Computed values

Crystal & Symmetry & Case & Theory & Result \\
\hline
VNbLi$_{2}$S$_{4}$ & #38 & - & r2SCAN & a-axis lattice constant 12.74 Å; lattice constant b 3.312 Å; lattice constant c 5.734 Å; crystal density 3.926 g cm⁻³; mean nearest-neighbor separation 2.463 Å; average distance between Nb and its 6 nearest neighbours 2.485 Å \\
IrMoV$_{2}$ & #225 & platinum replacing iridium ($\mathrm{Pt_{Ir}}$), 1 in 8 & r2SCAN & a-axis lattice constant 6.063 Å; mean dopant–neighbour distance over the 8 closest atoms 2.673 Å; relative variation of the volume per atom 0.258 % \\
GaKPH & #156 & - & HSE06 & a-axis lattice constant 3.926 Å; lattice constant c 6.052 Å \\
InAl4P5 & I-4 & O substituting for P (next to 4 Al), 1 in 15 & r2SCAN & a-axis lattice constant 8.673 Å; lattice constant c 5.493 Å; mean dopant–neighbour distance over the 4 closest atoms 2.081 Å; relative variation of the volume per atom -3.697 % \\